Relaxed structures from a DFT study of H2 adsorbed on Al/Rh-terminated RhAl(110) precovered with 9.9 F per nm²

They can include metastable forms and reference structures, such as a clean host or a free molecule. Learned potentials proposed many of the starting structures, and made any amorphous part.

A slab (Al32F10H2Rh32), relaxed in rev-vdW-DF2 with the first 32 atoms held:
76
Lattice="10.3569 0 0 -3.4523 9.7646 0 0 0 22.5" pbc="T T F"
Rh 0.863 1.221 6
Al 3.452 1.221 6
Rh 6.042 1.221 6
Al 8.631 1.221 6
Al 0 3.662 6
Rh 2.589 3.662 6
Al 5.178 3.662 6
Rh 7.768 3.662 6
Rh -0.863 6.103 6
Al 1.726 6.103 6
Rh 4.315 6.103 6
Al 6.905 6.103 6
Al -1.726 8.544 6
Rh 0.863 8.544 6
Al 3.452 8.544 6
Rh 6.042 8.544 6
Al 0 0 8.114
Rh 2.589 0 8.114
Al 5.178 0 8.114
Rh 7.768 0 8.114
Rh -0.863 2.441 8.114
Al 1.726 2.441 8.114
Rh 4.315 2.441 8.114
Al 6.905 2.441 8.114
Al -1.726 4.882 8.114
Rh 0.863 4.882 8.114
Al 3.452 4.882 8.114
Rh 6.042 4.882 8.114
Rh -2.589 7.324 8.114
Al 0 7.324 8.114
Rh 2.589 7.324 8.114
Al 5.179 7.324 8.114
Rh 0.837 1.236 10.197
Al 3.444 1.212 10.162
Rh 6.031 1.212 10.194
Al 8.628 1.229 10.189
Al -0.027 3.68 10.184
Rh 2.562 3.691 10.219
Al 5.178 3.667 10.199
Rh 7.744 3.674 10.182
Rh -0.845 6.125 10.18
Rh 4.308 6.109 10.199
Al -1.724 8.535 10.186
Al 3.456 8.536 10.209
Rh 6.065 8.53 10.21
Al 1.74 6.096 10.261
Al 6.939 6.081 10.262
Rh 0.907 8.512 10.262
Rh 2.493 0.074 12.087
Rh 7.688 0.091 12.122
Rh 4.222 2.448 12.079
Rh 9.38 2.511 12.105
Rh 6.069 4.84 12.207
Rh 0.765 4.863 12.167
Rh -2.586 7.384 12.181
Rh 2.711 7.285 12.339
Al 5.26 7.351 12.389
Al 0.159 7.408 12.545
Al 5.199 0.019 12.581
Al 10.316 0.033 12.57
Al 1.623 2.36 12.642
Al 3.342 4.793 12.68
Al 6.803 2.42 12.804
F -1.032 6.947 13.748
F 5.815 8.718 13.743
F 0.541 8.988 13.748
F 0.457 1.333 13.855
F 5.559 1.334 13.872
F 2.157 3.585 13.879
F -0.822 4.42 13.881
Al 7.847 4.805 14.006
F 4.456 4.975 14.017
H 3.232 7.188 13.972
H 2.351 7.433 14.008
F 7.379 3.07 14.436
F 7.379 5.724 15.308

A slab (Al32F10H2Rh32), relaxed in rev-vdW-DF2 with the first 32 atoms held:
76
Lattice="10.3569 0 0 -3.4523 9.7646 0 0 0 22.5" pbc="T T F"
Rh 0.863 1.221 6
Al 3.452 1.221 6
Rh 6.042 1.221 6
Al 8.631 1.221 6
Al 0 3.662 6
Rh 2.589 3.662 6
Al 5.178 3.662 6
Rh 7.768 3.662 6
Rh -0.863 6.103 6
Al 1.726 6.103 6
Rh 4.315 6.103 6
Al 6.905 6.103 6
Al -1.726 8.544 6
Rh 0.863 8.544 6
Al 3.452 8.544 6
Rh 6.042 8.544 6
Al 0 0 8.114
Rh 2.589 0 8.114
Al 5.178 0 8.114
Rh 7.768 0 8.114
Rh -0.863 2.441 8.114
Al 1.726 2.441 8.114
Rh 4.315 2.441 8.114
Al 6.905 2.441 8.114
Al -1.726 4.882 8.114
Rh 0.863 4.882 8.114
Al 3.452 4.882 8.114
Rh 6.042 4.882 8.114
Rh -2.589 7.324 8.114
Al 0 7.324 8.114
Rh 2.589 7.324 8.114
Al 5.179 7.324 8.114
Rh 0.89 1.211 10.238
Al 3.449 1.208 10.198
Rh 6.058 1.201 10.215
Al 8.628 1.223 10.209
Rh 2.6 3.641 10.191
Al 0.001 3.655 10.188
Al 5.19 3.672 10.205
Rh 7.761 3.66 10.168
Rh -0.89 6.14 10.225
Al 1.739 6.104 10.172
Rh 4.317 6.102 10.201
Al 6.867 6.109 10.196
Rh 0.843 8.541 10.22
Rh 6.056 8.566 10.177
Al -1.722 8.542 10.251
Al 3.486 8.527 10.254
Rh 4.328 2.437 12.107
Rh 9.379 2.528 12.138
Rh 0.934 4.867 12.073
Rh 6.052 4.862 12.148
Rh 7.785 0.036 12.195
Rh 2.653 7.256 12.181
Rh 7.678 7.282 12.168
Rh 2.634 0.023 12.316
Al 0.107 0.02 12.394
Al -1.709 4.854 12.415
Al 1.772 9.709 12.407
Al -0.102 7.284 12.597
Al 1.722 2.488 12.664
Al 6.873 2.388 12.766
Al 3.456 4.86 12.773
F 5.809 0.989 13.805
F -1.045 5.925 13.761
F 6.143 6.983 13.84
F 5.971 9.532 13.77
F 0.523 2.062 13.892
F 2.846 3.384 13.88
F 1.039 7.562 13.912
H 2.252 0.228 13.978
Al 4.444 7.321 13.962
H -0.36 9.637 13.966
F 6.853 3.473 14.118
F 4.022 5.583 14.38
F 3.954 8.235 15.257

A slab (Al32F10H2Rh32), relaxed in rev-vdW-DF2 with the first 32 atoms held:
76
Lattice="10.3569 0 0 -3.4523 9.7646 0 0 0 22.5" pbc="T T F"
Rh 0.863 1.221 6
Al 3.452 1.221 6
Rh 6.042 1.221 6
Al 8.631 1.221 6
Al 0 3.662 6
Rh 2.589 3.662 6
Al 5.178 3.662 6
Rh 7.768 3.662 6
Rh -0.863 6.103 6
Al 1.726 6.103 6
Rh 4.315 6.103 6
Al 6.905 6.103 6
Al -1.726 8.544 6
Rh 0.863 8.544 6
Al 3.452 8.544 6
Rh 6.042 8.544 6
Al 0 0 8.114
Rh 2.589 0 8.114
Al 5.178 0 8.114
Rh 7.768 0 8.114
Rh -0.863 2.441 8.114
Al 1.726 2.441 8.114
Rh 4.315 2.441 8.114
Al 6.905 2.441 8.114
Al -1.726 4.882 8.114
Rh 0.863 4.882 8.114
Al 3.452 4.882 8.114
Rh 6.042 4.882 8.114
Rh -2.589 7.324 8.114
Al 0 7.324 8.114
Rh 2.589 7.324 8.114
Al 5.179 7.324 8.114
Al 3.457 1.212 10.208
Rh 6.065 1.206 10.211
Al 8.634 1.212 10.187
Al -0.009 3.653 10.162
Rh 2.579 3.653 10.194
Al 5.175 3.67 10.189
Rh 7.741 3.677 10.196
Rh -0.89 6.132 10.219
Al 1.726 6.107 10.199
Rh 4.292 6.115 10.182
Al 6.878 6.121 10.185
Rh 0.855 8.55 10.2
Rh 6.06 8.566 10.18
Rh 0.907 1.189 10.261
Al -1.713 8.537 10.262
Al 3.486 8.522 10.262
Rh 4.236 2.531 12.122
Rh 9.399 2.517 12.087
Rh 0.77 4.889 12.08
Rh 5.929 4.952 12.105
Rh 7.772 0.061 12.18
Rh 2.619 7.279 12.206
Rh 7.668 7.306 12.169
Rh -0.742 9.728 12.338
Al 5.262 0.03 12.392
Al 0.161 0.088 12.548
Al 1.748 2.462 12.583
Al 6.865 2.476 12.569
Al 8.529 4.803 12.641
Al -0.106 7.239 12.674
Al 3.354 4.862 12.805
F 5.817 1.391 13.742
F 5.873 9.392 13.749
F 0.542 1.667 13.75
F 2.108 3.777 13.873
F 7.363 3.773 13.855
F -1.295 6.029 13.877
F 6.08 6.865 13.878
H 2.35 0.099 14.009
Al 4.391 7.248 14.012
F 1.005 7.422 14.014
H -0.219 9.628 13.969
F 3.929 5.511 14.439
F 3.928 8.164 15.317

A slab (Al32F10H2Rh32), relaxed in rev-vdW-DF2 with the first 32 atoms held:
76
Lattice="10.3569 0 0 -3.4523 9.7646 0 0 0 22.5" pbc="T T F"
Rh 0.863 1.221 6
Al 3.452 1.221 6
Rh 6.042 1.221 6
Al 8.631 1.221 6
Al 0 3.662 6
Rh 2.589 3.662 6
Al 5.178 3.662 6
Rh 7.768 3.662 6
Rh -0.863 6.103 6
Al 1.726 6.103 6
Rh 4.315 6.103 6
Al 6.905 6.103 6
Al -1.726 8.544 6
Rh 0.863 8.544 6
Al 3.452 8.544 6
Rh 6.042 8.544 6
Al 0 0 8.114
Rh 2.589 0 8.114
Al 5.178 0 8.114
Rh 7.768 0 8.114
Rh -0.863 2.441 8.114
Al 1.726 2.441 8.114
Rh 4.315 2.441 8.114
Al 6.905 2.441 8.114
Al -1.726 4.882 8.114
Rh 0.863 4.882 8.114
Al 3.452 4.882 8.114
Rh 6.042 4.882 8.114
Rh -2.589 7.324 8.114
Al 0 7.324 8.114
Rh 2.589 7.324 8.114
Al 5.179 7.324 8.114
Rh 0.881 1.214 10.222
Al 3.448 1.204 10.213
Rh 6.048 1.199 10.196
Al 8.625 1.223 10.216
Rh 2.608 3.635 10.202
Al 0.012 3.662 10.183
Al 5.186 3.672 10.217
Rh 7.766 3.662 10.166
Rh -0.888 6.14 10.223
Al 1.74 6.104 10.169
Rh 4.316 6.104 10.198
Al 6.865 6.113 10.188
Al -1.729 8.541 10.238
Rh 0.848 8.542 10.242
Rh 6.05 8.57 10.178
Al 3.486 8.538 10.273
Rh 4.391 2.385 12.122
Rh 9.418 2.55 12.134
Rh 0.961 4.862 12.073
Rh 6.076 4.88 12.149
Rh 7.719 0.11 12.207
Rh 2.679 7.234 12.181
Rh 7.667 7.282 12.161
Rh 2.571 0.015 12.297
Al 0.061 0.014 12.381
Al -1.688 4.872 12.394
Al 1.75 9.683 12.546
Al 6.922 2.466 12.631
Al -0.109 7.294 12.559
Al 1.752 2.471 12.675
Al 3.485 4.83 12.762
F -1.012 5.943 13.735
F 6.144 6.995 13.826
F 5.924 9.562 13.761
F 0.528 2.136 13.901
F 2.914 3.339 13.863
F 1.063 7.551 13.852
H 2.214 0.216 13.972
Al 4.44 7.294 13.992
H -0.437 9.567 13.953
F 5.363 0.554 14.125
F 6.783 3.294 14.131
F 4.051 5.543 14.372
F 3.986 8.169 15.318

A slab (Al32F10H2Rh32), relaxed in rev-vdW-DF2 with the first 32 atoms held:
76
Lattice="10.3569 0 0 -3.4523 9.7646 0 0 0 22.5" pbc="T T F"
Rh 0.863 1.221 6
Al 3.452 1.221 6
Rh 6.042 1.221 6
Al 8.631 1.221 6
Al 0 3.662 6
Rh 2.589 3.662 6
Al 5.178 3.662 6
Rh 7.768 3.662 6
Rh -0.863 6.103 6
Al 1.726 6.103 6
Rh 4.315 6.103 6
Al 6.905 6.103 6
Al -1.726 8.544 6
Rh 0.863 8.544 6
Al 3.452 8.544 6
Rh 6.042 8.544 6
Al 0 0 8.114
Rh 2.589 0 8.114
Al 5.178 0 8.114
Rh 7.768 0 8.114
Rh -0.863 2.441 8.114
Al 1.726 2.441 8.114
Rh 4.315 2.441 8.114
Al 6.905 2.441 8.114
Al -1.726 4.882 8.114
Rh 0.863 4.882 8.114
Al 3.452 4.882 8.114
Rh 6.042 4.882 8.114
Rh -2.589 7.324 8.114
Al 0 7.324 8.114
Rh 2.589 7.324 8.114
Al 5.179 7.324 8.114
Rh 0.859 1.208 10.164
Al 3.462 1.209 10.235
Rh 6.024 1.202 10.205
Al 5.209 3.637 10.207
Al 0 3.656 10.191
Rh 2.627 3.651 10.162
Rh 7.799 3.666 10.203
Rh -0.836 6.096 10.213
Al 1.74 6.097 10.195
Rh 4.345 6.081 10.209
Al 6.901 6.1 10.207
Al -1.732 8.545 10.196
Rh 0.851 8.542 10.225
Al 3.458 8.548 10.179
Rh 6.046 8.552 10.217
Al 8.606 1.24 10.257
Rh 1.025 4.775 12.128
Rh 6.121 4.81 12.148
Rh -2.492 7.253 12.129
Rh 2.696 7.263 12.112
Rh -0.691 2.335 12.197
Rh 4.346 2.458 12.189
Rh -0.878 9.711 12.18
Rh 4.395 9.693 12.18
Al 1.82 2.397 12.319
Al -1.63 4.883 12.545
Al 0.043 7.286 12.573
Al 5.234 7.277 12.588
Al 1.654 9.732 12.559
Al 3.503 4.949 12.831
Al 6.846 9.712 12.917
F 6.164 3.011 13.803
F -0.385 5.911 13.774
F 1.126 8.22 13.78
F 6.228 0.503 13.911
Al 7.552 1.972 13.902
F 8.576 3.66 13.914
F 4.739 5.997 13.882
F 6.31 8.128 13.881
F 1.166 0.296 14.11
F 3.308 3.755 14.089
F 8.248 1.448 15.32
H 3.424 0.84 15.722
H 3.833 1.471 15.705

A slab (Al32F10H2Rh32), relaxed in rev-vdW-DF2 with the first 32 atoms held:
76
Lattice="10.3569 0 0 -3.4523 9.7646 0 0 0 22.5" pbc="T T F"
Rh 0.863 1.221 6
Al 3.452 1.221 6
Rh 6.042 1.221 6
Al 8.631 1.221 6
Al 0 3.662 6
Rh 2.589 3.662 6
Al 5.178 3.662 6
Rh 7.768 3.662 6
Rh -0.863 6.103 6
Al 1.726 6.103 6
Rh 4.315 6.103 6
Al 6.905 6.103 6
Al -1.726 8.544 6
Rh 0.863 8.544 6
Al 3.452 8.544 6
Rh 6.042 8.544 6
Al 0 0 8.114
Rh 2.589 0 8.114
Al 5.178 0 8.114
Rh 7.768 0 8.114
Rh -0.863 2.441 8.114
Al 1.726 2.441 8.114
Rh 4.315 2.441 8.114
Al 6.905 2.441 8.114
Al -1.726 4.882 8.114
Rh 0.863 4.882 8.114
Al 3.452 4.882 8.114
Rh 6.042 4.882 8.114
Rh -2.589 7.324 8.114
Al 0 7.324 8.114
Rh 2.589 7.324 8.114
Al 5.178 7.324 8.114
Rh 0.833 1.222 10.212
Al 3.455 1.238 10.23
Rh 6.017 1.206 10.198
Al 8.592 1.23 10.226
Rh 2.59 3.646 10.155
Al 5.182 3.64 10.22
Al -0.005 3.671 10.206
Rh 7.759 3.668 10.174
Rh -0.822 6.093 10.22
Al 1.749 6.091 10.205
Rh 4.344 6.089 10.19
Al 6.915 6.107 10.206
Al -1.723 8.539 10.167
Rh 0.875 8.542 10.222
Al 3.462 8.545 10.194
Rh 6.036 8.564 10.226
Rh 6.113 4.849 12.118
Rh 2.716 7.236 12.12
Rh -2.45 7.272 12.122
Rh -0.873 9.713 12.125
Rh 9.358 2.52 12.163
Rh 4.205 2.566 12.203
Rh 1.038 4.764 12.157
Rh 4.341 9.717 12.166
Al 1.697 2.379 12.442
Al 10.31 0.057 12.533
Al 1.607 9.755 12.531
Al 0.068 7.272 12.568
Al 5.275 7.336 12.553
Al -1.627 4.933 12.782
Al 3.545 5.006 13.063
F 6.251 0.488 13.724
F 6.415 8.457 13.745
F 0.817 1.231 13.753
F -0.307 5.956 13.84
F 1.096 8.264 13.759
F 5.883 2.991 13.939
F 4.932 6.159 13.924
Al 7.572 2.615 13.99
F 8.078 4.349 14.41
F 3.023 4.391 14.552
F 8.189 1.708 15.239
H 3.608 1.797 15.491
H 3.593 1.054 15.618

A slab (Al32F10H2Rh32), relaxed in rev-vdW-DF2 with the first 32 atoms held:
76
Lattice="10.3569 0 0 -3.4523 9.7646 0 0 0 22.5" pbc="T T F"
Rh 0.863 1.221 6
Al 3.452 1.221 6
Rh 6.042 1.221 6
Al 8.631 1.221 6
Al 0 3.662 6
Rh 2.589 3.662 6
Al 5.178 3.662 6
Rh 7.768 3.662 6
Rh -0.863 6.103 6
Al 1.726 6.103 6
Rh 4.315 6.103 6
Al 6.905 6.103 6
Al -1.726 8.544 6
Rh 0.863 8.544 6
Al 3.452 8.544 6
Rh 6.042 8.544 6
Al 0 0 8.114
Rh 2.589 0 8.114
Al 5.178 0 8.114
Rh 7.768 0 8.114
Rh -0.863 2.441 8.114
Al 1.726 2.441 8.114
Rh 4.315 2.441 8.114
Al 6.905 2.441 8.114
Al -1.726 4.882 8.114
Rh 0.863 4.882 8.114
Al 3.452 4.882 8.114
Rh 6.042 4.882 8.114
Rh -2.589 7.324 8.114
Al 0 7.324 8.114
Rh 2.589 7.324 8.114
Al 5.179 7.324 8.114
Rh 0.832 1.24 10.186
Al 3.449 1.226 10.186
Rh 6.037 1.214 10.21
Al 8.62 1.223 10.224
Al -0.042 3.68 10.221
Rh 2.551 3.69 10.191
Al 5.182 3.669 10.178
Rh 7.752 3.65 10.207
Rh -0.835 6.129 10.201
Rh 4.315 6.113 10.195
Al -1.73 8.538 10.181
Al 3.441 8.531 10.204
Rh 6.039 8.536 10.198
Rh 0.862 8.554 10.229
Al 1.728 6.105 10.252
Al 6.948 6.082 10.252
Rh 7.68 0.009 12.146
Rh 2.458 0.086 12.111
Rh 4.205 2.54 12.089
Rh 9.426 2.461 12.176
Rh 0.802 4.864 12.199
Rh 5.94 4.954 12.167
Rh 2.598 7.331 12.205
Rh 7.679 7.433 12.18
Al 5.14 0.043 12.538
Al 10.307 0.022 12.521
Al 1.71 2.406 12.539
Al 0.05 7.37 12.506
Al 6.839 2.409 12.6
Al 3.363 4.909 12.606
Al 5.193 7.323 12.581
F -0.971 4.355 13.724
F 0.559 8.928 13.732
F 5.632 1.38 13.779
F -1.075 6.856 13.845
Al 7.947 5.31 13.908
F -0.176 0.975 13.968
F 1.631 3.322 13.997
F 7 3.615 13.979
F 5.048 8.34 13.988
F 3.831 5.102 14.232
H 2.789 7.065 14.818
H 2.305 7.651 14.865
F 7.355 5.868 15.35

A slab (Al32F10Rh32), relaxed in rev-vdW-DF2 with the first 32 atoms held:
74
Lattice="10.3569 0 0 -3.4523 9.7646 0 0 0 22.5" pbc="T T F"
Rh 0.863 1.221 6
Al 3.452 1.221 6
Rh 6.042 1.221 6
Al 8.631 1.221 6
Al 0 3.662 6
Rh 2.589 3.662 6
Al 5.178 3.662 6
Rh 7.768 3.662 6
Rh -0.863 6.103 6
Al 1.726 6.103 6
Rh 4.315 6.103 6
Al 6.905 6.103 6
Al -1.726 8.544 6
Rh 0.863 8.544 6
Al 3.452 8.544 6
Rh 6.042 8.544 6
Al 0 0 8.114
Rh 2.589 0 8.114
Al 5.178 0 8.114
Rh 7.768 0 8.114
Rh -0.863 2.441 8.114
Al 1.726 2.441 8.114
Rh 4.315 2.441 8.114
Al 6.905 2.441 8.114
Al -1.726 4.882 8.114
Rh 0.863 4.882 8.114
Al 3.452 4.882 8.114
Rh 6.042 4.882 8.114
Rh -2.589 7.324 8.114
Al 0 7.324 8.114
Rh 2.589 7.324 8.114
Al 5.179 7.324 8.114
Rh 0.894 1.199 10.237
Al 3.46 1.218 10.186
Rh 6.075 1.2 10.218
Al 8.636 1.211 10.184
Al -0.009 3.659 10.168
Rh 2.58 3.659 10.194
Al 5.176 3.668 10.196
Rh 7.741 3.678 10.209
Rh -0.886 6.125 10.221
Al 1.725 6.105 10.197
Rh 4.291 6.112 10.19
Al 6.878 6.124 10.186
Al -1.717 8.533 10.24
Rh 0.881 8.532 10.177
Rh 6.056 8.564 10.183
Al 3.486 8.52 10.269
Rh -0.856 2.442 12.087
Rh 4.234 2.506 12.116
Rh 0.793 4.892 12.099
Rh 5.968 4.936 12.114
Rh 7.796 0.049 12.192
Rh 2.608 7.276 12.212
Rh 7.692 7.308 12.172
Rh -0.676 9.682 12.171
Al 5.272 0.019 12.441
Al 6.877 2.469 12.531
Al 0.203 0.053 12.564
Al 1.738 2.455 12.598
Al 8.573 4.785 12.605
Al 3.367 4.846 12.787
Al -0.099 7.253 12.754
F 5.893 1.379 13.744
F 1.216 1.159 13.825
F 7.552 3.668 13.832
F 6.084 6.893 13.836
F 5.899 9.457 13.781
F 2.111 3.744 13.89
F -1.225 5.986 13.874
Al 4.389 7.251 13.999
F 1.017 7.486 14.07
F 3.955 5.503 14.412
F 3.953 8.154 15.32
